## Ti$_2$NbCu$_{12}$ (I4/m, #87)
DFT-PBEsol results
theoretical VBM–CBM gap: 0.0 eV

## IrSi2 (C2/m)
DFT-PBEsol results
theoretical VBM–CBM gap: 0.0 eV

## Sc$_2$FeGa$_4$Sn$_2$ (I4/mmm, #139), +1.5% (001) biaxial strain, out-of-plane dimension fixed
r2SCAN+SOC results
theoretical VBM–CBM gap: 0.0 eV

## B2 PdAl (Pm-3m), +0.8% biaxial strain in the (001) plane
GW (G₀W₀@PBEsol) results
theoretical VBM–CBM gap: 0.0 eV

## RuCu$_2$O$_5$ (I4mm, #107), biaxially strained by -2.4% in the (001) plane
DFT (LDA) results
theoretical VBM–CBM gap: 0.0 eV

## Ag2Co2TiSe6 (P-31m)
DFT-HSE06 results
theoretical VBM–CBM gap: 0.7 eV

## Rh2Pt7 (P-31m)
MS-PBEl results
theoretical VBM–CBM gap: 0.0 eV

## PbTiSe$_3$ (Pm-3m, #221)
sX-LDA results
theoretical VBM–CBM gap: 0.0 eV